Calculated properties

free-standing brookite TiO2(001) slab with 6 cation layers, hkl in the 9.2 × 5.4 × 5.1 Å cell setting, 7 H2O/50 Å² adsorbed on each face / one-shot HSE06 on r2SCAN+rVV10 orbitals and geometries (remark: not checked against measurements; these methods wrongly put other TiO2 phases below rutile) / energy relative to the bulk rutile (P42/mnm) phase and free H2O at 0 K: -207.5 meV per cation / energy of the crystal that it was cut from relative to the bulk rutile (P42/mnm) phase: -42.7 meV per cation
a free-standing (101) film of 6 cation layers cut from rutile (P42/mnm) GeO2, 2×1 cell, with 1 H2O taken up on each face per 46 Å² cell / PBEsol on r2SCAN+rVV10 geometries (remark: not checked against measurements) / energy relative to the bulk rutile (P42/mnm) phase and free H2O at 0 K: 262.3 meV per cation